First-principles data

At the TASK level, orthorhombic AgInSe$_2$ [No. 33] shows a calculated smallest direct gap of 1.182 eV. As measured, AgInSe2 (I-42d) has a band gap of 1.18 eV. According to r2SCAN+rVV10, the (010) surface of Pb5STe4 [C2/m] (9.0 Å film) has an electron affinity of 3.71 eV. According to DFT-LDA, As substituting for O (site 1 of 3) in theta-Al2O3 [C2/m] (1 in 36) has a net spin moment of the cell of 1 μB and a largest spin moment on one atom of 0.647 μB. According to HSE06 hybrid DFT, orthorhombic SrSn$_2$Se$_3$ [No. 26] has a lattice constant a of 4.074 Å, a lattice constant b of 11.17 Å, a lattice constant c of 7.570 Å, a density of 5.418 g/cm³, a mean distance to the nearest neighbour of 2.833 Å and a shortest distance between two atoms of 2.690 Å. According to DFT (PBEsol), a monoclinic ordered Mg$_{0.5}$Cd$_{0.5}$S$_{0.5}$Se$_{0.5}$(010) slab [No. 8] (10.4 Å film) has an electron affinity of 3.95 eV. At the MS0 level, Co-site Ge in cubic Mn$_2$CoAl [No. 216] (1 in 8) (remark: doubtful: the moment doesn't fit the electron count, so bands are partly filled on this k-mesh) shows a net spin moment of the cell of 68.47 μB and a largest spin moment on one atom of 3.759 μB. According to DFT (PBEsol), a neutral Co vacancy in CoCuAl [P21/m] (24-atom cell) has a density of states within about 0.4 eV of the Fermi level of 0.735 states/eV per atom, a spin polarisation near the Fermi level of -45.53 %, a net spin moment of the cell of 8.289 μB and a largest spin moment on one atom of 1.330 μB. According to DFT (PBEsol), the (111) surface of Pd6Zn2B [Fm-3m] (13.7 Å film) has a surface energy of 1.51 J/m2. At the r2SCAN meta-GGA level, a neutral Cr-on-Mo antisite defect in tetragonal Mo$_2$CrPtN [No. 123] (30-atom cell) (remark: doubtful) shows a density of states within about 0.4 eV of the Fermi level of 0.702 states/eV per atom, a spin polarisation near the Fermi level of -0.86 %, a net spin moment of the cell of 8.914 μB and a largest spin moment on one atom of 2.514 μB. According to r2SCAN meta-GGA, the (101) surface of Sr4Mg5La [P4/mmm] (12.0 Å film) has a work function of 2.90 eV. At the DFT (PBEsol) level, a monoclinic Y$_2$Sc$_2$AlN$_5$(100) slab [No. 12] (14.1 Å film) shows a work function of 2.96 eV. At the DFT (PBEsol) level, Si-site Fe in scheelite-type ZrSiO$_4$ (1 in 8) shows a net spin moment of the cell of 4 μB and a largest spin moment on one atom of 2.847 μB. At the DFT (PBEsol) level, trigonal NbW$_2$AlN$_4$ [No. 156] (remark: without LO-TO splitting) shows a highest zone-center phonon of 753 cm-1. According to DFT (PBEsol), a rhombohedral CsScS$_2$(11$\bar{2}$0) slab [No. 160] (13.4 Å film) has a surface energy of 0.42 J/m2. At the optB86b-vdW level, Sc-site Bi (6-fold site) in rhombohedral Sc$_7$CBr$_{12}$ [No. 146] (14.3% Bi) (remark: doubtful: a missing or small moment may come from starting with too little spin, or none) shows a density of states within about 0.4 eV of the Fermi level of 0.384 states/eV per atom. According to HSE06+D3(BJ), orthorhombic ordered ZrI$_{0.5}$Br$_{2.5}$ [No. 38] has a calculated widest gap near the Fermi level of 1.143 eV and a calculated gap between filled and empty levels of 0.840 eV. According to r2SCAN meta-GGA, a neutral vacant Sc site (4-fold site) in tetragonal YSc$_2$Zn [No. 99] (32-atom cell) has a density of states within about 0.4 eV of the Fermi level of 1.273 states/eV per atom. At the SOGGA level, an orthorhombic YScNi$_2$Zn(010) slab [No. 44] (10.4 Å film) shows a work function of 3.79 eV. At the PET-OMat-S (machine-learned potential) level, monoclinic ScBi$_2$SeS$_3$Cl [No. 8] (remark: doubtful: it relaxed to a cell whose proportions differ from the given one's by over 8%) shows a shear modulus (Hill average) of 18.17 GPa, a Young's modulus (Hill average) of 45.29 GPa, a highest zone-centre vibration of the computed cell of 293.7 cm⁻¹, a Poisson's ratio (Hill average) of 0.246, a longitudinal speed of sound in a polycrystal of 3.159 km/s and a transverse speed of sound in a polycrystal of 1.833 km/s. According to PET-OMat-S (machine-learned potential), ScHfNi [Pnma] (remark: without LO-TO splitting) has a highest zone-center phonon of 224 cm-1. At the PET-OMat-S (machine-learned potential) level, Te-site I (4-fold site) in orthorhombic Sc$_3$Te$_4$ [No. 55] (1 in 16) shows a substitution energy of 0.24 eV. According to r2SCAN meta-GGA, a neutral Ni-on-In antisite defect in cubic Ni$_4$AuIn [No. 216] (24-atom cell) (remark: not the ground state; doubtful) has a mean outward shift of the defect site's first shell of neighbours of -0.042 Å and a largest shift of a host atom of 0.122 Å. According to DFT (PBEsol), Ag-site Zn in tetragonal Mg$_4$RhAg [No. 123] (1 in 4) (remark: doubtful) has a density of states within about 0.4 eV of the Fermi level of 0.329 states/eV per atom. At the HSE06 hybrid DFT level, Sc substituting for Nb (site 1 of 5) in TiNb10 [C2/m] (1 in 30) (remark: doubtful: it includes the strain energy of another functional's geometry) shows a substitution energy of 0.52 eV. According to DFT (PBEsol), a film with its surfaces parallel to the (110) planes of Fr$_2$Se (about 15 Å thick) has an ionization potential of 3.11 eV. According to HSE06 hybrid DFT, O-site S (2-fold site) in monoclinic IrCu$_2$O$_5$ [No. 15] (1 in 30) has a density of states within about 0.4 eV of the Fermi level of 0.354 states/eV per atom. At the r2SCAN+SOC level, a neutral P-on-Sn antisite defect in tetragonal Ba$_4$SnP [No. 123] (24-atom cell) shows a density of states within about 0.4 eV of the Fermi level of 0.536 states/eV per atom. According to optB86b-vdW, orthorhombic AgCu$_2$PS$_4$ [No. 31] has a calculated widest gap near the Fermi level of 1.146 eV and a calculated gap between filled and empty levels of 1.146 eV. At the DFT (PBEsol) level, a tetragonal Nb$_2$Rh$_2$InSb(110) slab [No. 122] (6.5 Å film) shows a work function of 4.26 eV. According to HSE06 hybrid DFT, tetragonal Ca$_2$MgCu$_4$Si$_3$ [No. 115] has a density of states within about 0.4 eV of the Fermi level of 0.310 states/eV per atom. According to r2SCAN+rVV10, the (110) surface of TaRuFeAl [F-43m] (4.2 Å film) has a work function of 4.61 eV. According to HISS, hexagonal LiBa$_2$CuP$_2$ [No. 187] has a calculated band gap of 1.33 eV.